Calculated properties

Calculations on the monoclinic Ge<sub>2</sub>Sc<sub>2</sub>Se<sub>2</sub>Te<sub>3</sub>(010) surface (space group Cm, monoclinic) (slab thickness = 11.4 Å) with DFT-PBEsol yield an average nearest-neighbour interatomic distance of 2.677 Å, a distance between the top and bottom atomic planes of the slab of 9.285 Å and a separation of the closest pair of atoms of 2.573 Å.

With DFT-PBEsol, we obtain for a (001) film of TiSi (about 10 Å thick, with Al for the outermost Si) an average nearest-neighbour interatomic distance of 2.483 Å, a thickness excluding van der Waals radii of 9.610 Å and a distance from a substituted site to the nearest host atom in the film of 2.500 Å.

Calculations on the (100) surface of Hf3C2N (space group C2/m) (13.7 Å film) with DFT-PBEsol yield an average nearest-neighbour interatomic distance of 2.239 Å, a distance between the top and bottom atomic planes of the slab of 11.49 Å and a separation of the closest pair of atoms of 2.171 Å.

With DFT-r2SCAN, we obtain for the WC-type NbN(11-20) surface (space group P-6m2, hexagonal) (slab thickness = 7.3 Å) an average nearest-neighbour interatomic distance of 2.144 Å, a distance between the top and bottom atomic planes of the slab of 5.721 Å and a separation of the closest pair of atoms of 2.053 Å.